Within HSE06 on r²SCAN geometries, an In atom (bonded to 5 O at 2.09 to 2.22 Å) in amorphous indium gallium oxide with an atomic In:Ga ratio of 2:1 (sample 4, generated by quenching, no defect introduced) (remark: such values missed their lab check, which had only other elements; a learned potential made the glass) is found to have a QCC C_Q for In-115 of 137 MHz.
Within RPBE on r²SCAN geometries, La diffusion via vacancies in RuAl (space group Pm-3m) (initial configuration La on Ru site plus V(Ru), ground-state pair has La shifted to the Al site) (remark: not checked against measurements; an upper bound; activation energies built on it missed their lab check) is found to have a barrier to long-range 3D migration of 2.52 eV and a highest transition-state energy among the impurity hops, referenced to the ground-state impurity–vacancy complex of 1.47 eV.
Within optB88-vdW//rev-vdW-DF2, bromine transfer from adsorbed SiHBr3 to the Si-terminated HfSi(210) surface (b < c < a setting) to form adsorbed SiHBr2 (remark: not checked against measurements) is found to have a surface reaction energy ΔE, each adsorbate in its own cell of -1.06 eV.
An ordered monolayer of the carboxylic acid C11H5F17O2 (R-COOH → RCOO* + H*, R = 1H,1H,2H,2H-perfluorodecyl, H* on a surface anion) on uncoated hexagonal La2O3 (0001) (coverage 2.49 molecules nm⁻², 1 per surface cell) was studied in BEEF-vdW on rev-vdW-DF2 geometries (remark: not checked against measurements; includes a rearrangement of the surface), where its SAM formation energy per molecule vs the unfunctionalized surface and gas-phase precursor (negative if exothermic) equals -2.49 eV.